CoNb3S6 [P6322], Sb substituting for Nb (site 1 of 2), 1 in 12
functional: HSEsol
remark: doubtful: a missing or small moment may come from starting with too little spin, or none
DOS within ~0.4 eV of EF: 0.241 states/eV per atom

La2Zn2CdGa2 [C2/m]
functional: DFT (LDA)
DOS within ~0.4 eV of EF: 0.559 states/eV per atom

Y2MnSi2 [C2/m]
functional: DFT-PBEsol
DOS within ~0.4 eV of EF: 0.663 states/eV per atom
largest local magnetic moment (spin contribution): 2.381 μ_B

LaGaAl3 [I4mm]
functional: DFT (r2SCAN)
DOS within ~0.4 eV of EF: 0.443 states/eV per atom

CaLa3In12 [P4/mmm], V_La^× (site 1 of 2), 32-atom cell
functional: SOGGA11
DOS within ~0.4 eV of EF: 0.513 states/eV per atom

HfZr4MoN6 [P3m1], Pb_Zr (site 1 of 4), 1 in 16
functional: DFT-PBEsol
DOS within ~0.4 eV of EF: 0.371 states/eV per atom

LaRh6Se8 [R-3]
functional: DFT-PBEsol
DOS within ~0.4 eV of EF: 0.476 states/eV per atom

Pd3S [Cmcm]
functional: WC
DOS within ~0.4 eV of EF: 0.566 states/eV per atom

PuReB2 [Pnma], V_B^×, 32-atom cell
functional: DFT-PBEsol
DOS within ~0.4 eV of EF: 1.393 states/eV per atom
spin polarization near the Fermi level: -0.65 %
net spin magnetic moment per cell: 0.256 μ_B
largest local magnetic moment (spin contribution): 3.948 μ_B

SrCa3Zn8 [Cm], V_Zn^× (site 2 of 4), 36-atom cell
functional: r²SCAN+SOC
DOS within ~0.4 eV of EF: 0.513 states/eV per atom

Hf2MoRu [P4/mmm]
functional: N12
DOS within ~0.4 eV of EF: 0.917 states/eV per atom

Mg6InAl [P4/mmm], Cd_Mg (next to 4 In and 8 Mg), 1 in 24
functional: DFT (r2SCAN)
DOS within ~0.4 eV of EF: 0.390 states/eV per atom

Ag8PdZnAl2 [I4mm], far pair
functional: HISS
DOS within ~0.4 eV of EF: 0.243 states/eV per atom

Hf5Ti3C8 [P1], Ti_Hf^× (site 3 of 5), 48-atom cell
functional: DFT (r2SCAN)
DOS within ~0.4 eV of EF: 0.139 states/eV per atom

TiNbAlC [P-3m1], Hf_Ti, 12.5% Hf
functional: DFT (r2SCAN)
DOS within ~0.4 eV of EF: 0.328 states/eV per atom

MgRh2Si [P4/mmm], In_Mg, 1 in 8
functional: DFT (LDA)
DOS within ~0.4 eV of EF: 0.311 states/eV per atom

PtAu3 [Pmm2], C_i^×, 32-atom cell
functional: OFR2
DOS within ~0.4 eV of EF: 0.401 states/eV per atom

NbRh [P4/mmm], Ti_Nb, 1 in 16
functional: hybrid DFT (HSE06)
DOS within ~0.4 eV of EF: 0.683 states/eV per atom

Rh7Al [Fm-3m], V_Rh^× (next to 12 Rh), 32-atom cell
functional: DFT (r2SCAN)
DOS within ~0.4 eV of EF: 0.967 states/eV per atom

YScSe2 [P4/mmm], Sc_Se^× (next to 4 Sc and 2 Y), 32-atom cell
functional: DFT (r2SCAN)
DOS within ~0.4 eV of EF: 0.591 states/eV per atom

Sc2Pd5Au5 [C2/m], V_Au^× (next to 2 Au, 8 Pd and 2 Sc), 36-atom cell
functional: DFT-PBEsol
DOS within ~0.4 eV of EF: 0.340 states/eV per atom

Ti5Ga2C3 [R-3m], Si substituting for Ga, 1 in 8
functional: DFT (r2SCAN)
DOS within ~0.4 eV of EF: 0.303 states/eV per atom

L12 FePd3 [Pm-3m], Ni_Fe, 25% Ni
functional: HISS
remark: doubtful: the cells may be in different spin or electronic states, so their differences needn't come from the stated change
DOS within ~0.4 eV of EF: 0.511 states/eV per atom
spin polarization near the Fermi level: -62.02 %
net spin magnetic moment per cell: 15.28 μ_B
largest local magnetic moment (spin contribution): 3.654 μ_B

Sn2GeSi [P63mc], Sb_Sn (next to 1 Ge and 3 Sn), 1 in 16
functional: DFT (r2SCAN)
DOS within ~0.4 eV of EF: 0.236 states/eV per atom

Ba2ScSnO6 [Fm-3m]
functional: hybrid DFT (HSE06)
DOS within ~0.4 eV of EF: 0.587 states/eV per atom

Y4Sn3 [I-43d], Sn_Y^×, 28-atom cell
functional: r²SCAN+SOC
DOS within ~0.4 eV of EF: 0.368 states/eV per atom

B2 PdAl, Bi_Pd, 1 in 16
functional: rev-vdW-DF2
DOS within ~0.4 eV of EF: 0.296 states/eV per atom

W2TiSi2C5 [R3m], N substituting for C (site 3 of 5), 1 in 20
functional: SOGGA11
DOS within ~0.4 eV of EF: 0.415 states/eV per atom

Au4In5Sn3 [R3m]
functional: DFT-PBEsol
DOS within ~0.4 eV of EF: 0.351 states/eV per atom
VRH shear modulus G: 20.53 GPa
Hill-averaged Young's modulus: 56.34 GPa
second-order elastic constant C11: 101.1 GPa
second-order elastic constant C12: 57.71 GPa
second-order elastic constant C13: 61.36 GPa

NaSrRu2O6 [Pmc21], Sr_Na^×, 40-atom cell
functional: DFT-PBEsol
DOS within ~0.4 eV of EF: 0.621 states/eV per atom
net spin magnetic moment per cell: 11.51 μ_B
largest local magnetic moment (spin contribution): 0.856 μ_B

CdSn4Te5 [I4/mmm], Cd_Te^× (next to 4 Cd and 2 Sn), 50-atom cell
functional: DFT-PBEsol
DOS within ~0.4 eV of EF: 0.220 states/eV per atom

MgAgZn2 [I4/mmm], Al_Zn, 1 in 16
functional: hybrid DFT (HSE06)
DOS within ~0.4 eV of EF: 0.248 states/eV per atom